{"compound": "KCuHfSe₃", "space_group": "Cmcm", "method": "r2SCAN", "cell volume per atom [Å³/atom]": 24.0}
{"compound": "ZrCu5", "space_group": "F-43m", "system": "wavelength: 633, thickness: 10", "method": "PBEsol, for the best-conducting or the mean polarisation", "remark": "above a zero of ε1 at 0.41 eV that is too damped to count", "energy ħω_pl of the lowest plasma resonance (highest-conductivity or mean polarisation) [eV]": 14.04}
{"compound": "manganese(II) tungstate", "space_group": "P2/c", "method": "PBEsol+DMFT at 600 K with no U on the anions", "DMFT absorption onset (α = 5 μm⁻¹) in the insulating state [eV]": 2.6, "α(633 nm) from DMFT [per μm]": 0.0, "DMFT-calculated reflectivity R at λ = 633 nm [%]": 19, "paramagnetic-phase gap from DMFT optics [eV]": 2.4, "DMFT-calculated solar absorptivity of the insulator at a film thickness of 200 nm [%]": 15}
{"compound": "BaSiO3", "space_group": "P212121", "method": "r2SCAN", "formation energy per atom [eV atom⁻¹]": -3.23, "observed": "formation enthalpy = -388.7 kcal/mol, or -3.371 eV/atom (298 K)"}
{"compound": "Sb4Te2S", "space_group": "R-3m", "method": "r2SCAN+rVV10", "magnetic moment per atom [μB per atom]": 0.00}
{"compound": "Bi₃FeO₇", "space_group": "C222₁", "method": "r2SCAN", "cell volume per atom [Å³/atom]": 13.7}
{"compound": "K₂PdC₂", "space_group": "P-3m1", "method": "Boltzmann equation in r2SCAN", "wave-like tunneling fraction of the lattice thermal conductivity at 300 K from the Boltzmann transport equation with r2SCAN [%]": 3.54, "ratio of largest to smallest principal lattice thermal conductivity at 300 K from the phonon Boltzmann equation at the r²SCAN level": 7.34, "r2SCAN BTE phonon thermal conductivity κph in the direction of poorest heat conduction at 300 K [W m-1 K-1]": 2.09, "r2SCAN BTE mode-averaged phonon linewidth normalized by frequency at 300 K [%]": 3.31, "BTE-calculated mean phonon thermal conductivity κph at 300 K using the r²SCAN functional [W m-1 K-1]": 6.49, "mean phonon thermal conductivity κph at 300 K and 20 nm grain size calculated with the r2SCAN functional [W m-1 K-1]": 3.41}
{"compound": "Pd₅AlP", "space_group": "P4/mmm", "method": "r2SCAN", "ρ(300 K) for 8 nm × 8 nm wire (r2SCAN, SOC-corrected where applicable) [μΩ·cm]": 44.5, "electron transport relaxation time τtr at 300 K (Drude model, r2SCAN, incl. any SOC correction) [fs]": 29.9, "electrical resistivity due to phonon scattering at 77 K in the Ziman approximation, using r2SCAN with any correction for spin-orbit interaction [μΩ·cm]": 2.62, "Drude plasma frequency from r2SCAN, SOC-corrected where applicable [eV]": 3.32, "relative temperature coefficient of the electron-phonon resistivity, d(ln ρ)/dT, at 300 K [% per K]": 0.361, "ratio of worst-direction to best-direction resistivity in r2SCAN, after any SOC correction": 1.60}
{"compound": "Co₇Al₃", "space_group": "C2/m", "method": "r2SCAN", "formation energy per atom [eV atom⁻¹]": -0.29}
{"compound": "YSc3O6", "space_group": "P21/m", "method": "r2SCANh", "magnetic moment per atom [μB per atom]": 0.00}
{"compound": "MgInGaTe₄", "space_group": "I-4", "method": "r2SCAN", "formation energy per atom [eV atom⁻¹]": -0.62}
{"compound": "Cd4Te3Se", "space_group": "Pmm2", "method": "HSEsol", "calculated band gap Eg [eV]": 1.31}